First-principles data

- SnGe$_{4}$Se$_{2}$Te$_{3}$ (R3m, no. 160), (11$\bar{2}$0) facet, 8.3-Å-thick slab: HSE06 computed bandgap 0.95 eV
- ZnVF$_{5}$ (C2/c, no. 15): r²SCAN largest local magnetic moment (spin contribution) 1.631 Bohr magnetons
- InMnGaF$_{6}$ (P312, no. 149), neutral hydrogen interstitial, pure-element reservoirs, 27-atom supercell: OFR2 (remark: doubtful: it includes the strain energy of another functional's geometry) ΔE$_{f}$ 1.67 eV
- SiSn (C2, no. 5), antimony-for-tin substitution (site 3 of 5), 1 in every 15 substituted: PBEsol (remark: doubtful) substitutional energy 0.43 eV
- SiTe (Cmc21), sheet, 1 layer: LDA formation enthalpy 0.09 eV atom⁻¹
- CoTeMoO$_{6}$, neutral oxygen monovacancy (1-fold site) in a sheet, 36 atoms per supercell: r²SCAN+rVV10 (remark: not the ground state; doubtful) EA 4.48 eV
- CrRh$_{2}$Sn (P4/mmm, no. 123), platinum-for-rhodium substitution, 1 in every 16 substituted: N12 DOS within ~0.4 eV of E$_{F}$ 0.780 states/eV per atom, spin polarization P close to the Fermi level 48.69 %, cell spin magnetic moment 28.05 Bohr magnetons, largest local magnetic moment (spin contribution) 3.016 Bohr magnetons
- ZrTaRu, (110) film, about 11 Å thick, with Co for the outermost Ru: HSE06 computed bandgap 0.00 eV
- Hf$_{5}$In$_{2}$, (100) slab, approximately 13 Å thick, {211} in cubic notation, with niobium replacing the outermost hafnium: PBEsol workfunction 3.94 eV
- Hf$_{2}$TaSe$_{3}$Te$_{3}$ (P3m1, no. 156), neutral selenium on the tellurium site (site 3 of 3), pure-element reservoirs, 36-atom supercell: PET-MAD-S 1.6 (machine-learned potential) (remark: doubtful: it includes the strain energy of another functional's geometry) ΔE$_{f}$ -0.94 eV
- Sc6ZnGeN8 (P-42m), neutral Zn-on-Sc antisite (site 3 of 3), 32-atom cell: r²SCAN (remark: doubtful: the k-mesh, or the interpolation on it, may be too coarse) cell spin magnetic moment 0.330 Bohr magnetons, largest local magnetic moment (spin contribution) 0.057 Bohr magnetons
- InPd4Sb3 (Imm2), (010) surface, 16.8 Å film: r²SCAN E$_{surf}$ 1.08 J/m^2